Computed values

Rb3MgFe2F9 (rubidium magnesium iron fluoride) [P63/mmc, no. 194]
functional: PBE+U
magnetic moment per atom: 0.53 μB/atom

MoMnO4 [Cmmm]
functional: RPBE
magnetic moment per atom: 0.71 μB/atom

La2Mn3AuSi4 (lanthanum manganese gold silicide) [P-4m2, no. 115], +1.5% biaxial strain in the (001) plane, other dimensions held
functional: DFT-LDA
remark: doubtful
magnetic moment per atom: 0.56 μB/atom

VAlO3 (vanadium aluminum oxide) [R32, no. 155]
functional: DFT (PBE)
magnetic moment per atom: 0.40 μB/atom

Ni-Ag compound NiAg [R-3m, no. 166]
functional: r2SCAN meta-GGA
magnetic moment per atom: 0.24 μB/atom

Mn-Fe-Pt compound MnFePt [P3m1, no. 156]
functional: DFT (PBEsol)
remark: not the ground state
magnetic moment per atom: 2.12 μB/atom

Mn2 P2 S3 Se3 [Cm, no. 8], -1% biaxial strain in the (001) plane
functional: PBE0
magnetic moment per atom: 0.00 μB/atom

Cl1 Mn2 N1 [P3m1, no. 156], +2.4% biaxial strain in the (0001) plane, other dimensions held
functional: DFT (PBE)
magnetic moment per atom: 0.92 μB/atom

CuCrNI [R3m], at 2 GPa
functional: rev-vdW-DF2
remark: not the ground state
magnetic moment per atom: 0.79 μB/atom

Cu2CoAg [Pmmm]
functional: DFT (PBE)
remark: doubtful
magnetic moment per atom: 0.39 μB/atom

RbK7Co2O6 (rubidium potassium cobalt oxide) [C2/m, no. 12]
functional: r2SCAN meta-GGA
magnetic moment per atom: 0.38 μB/atom

Ca2FeRh4C4 (calcium iron rhodium carbide) [Fmmm, no. 69]
functional: DFT (PBE)
magnetic moment per atom: 0.04 μB/atom

MnPS3 [C2/m], +0.5% biaxial strain in the (001) plane
functional: rev-vdW-DF2
magnetic moment per atom: 0.00 μB/atom

SrBaRu2O6 (strontium barium ruthenium oxide) [Fm-3m, no. 225]
functional: DFT (PBEsol)
remark: doubtful
magnetic moment per atom: 0.32 μB/atom

Ni-Pt-Au compound NiPtAu2 [P-6m2, no. 187], on the lattice of PdPtAu2
functional: DFT-LDA
magnetic moment per atom: 0.08 μB/atom

Co3Ge2 (cobalt germanide) [P-6m2, no. 187], +1.5% uniaxial strain along [0001]
functional: DFT (PBEsol)
magnetic moment per atom: 0.39 μB/atom